According to DFT (r2SCAN), Sc impurity at the bcc Mo Σ9 (114)[1-10] symmetric tilt GB (substitutional at Mo site, 4.75 solute atoms/nm²) has a shortest Sc–Mo interatomic distance of 2.72 angstrom, a Bader charge of the Sc solute of 1.52 e and a segregation-induced normal expansion of the grain boundary, relative to the undecorated boundary of 0.15 angstrom.